Simulation summary

Task: estimate the the relaxation of a second structure type (r2SCAN) result for barium iodide (BaI2) in Fm-3m, cubic.
Answer: calculated Kohn–Sham gap change on transformation to the rutile phase 0.31 eV and volume change on transformation to the rutile structure 18.6 %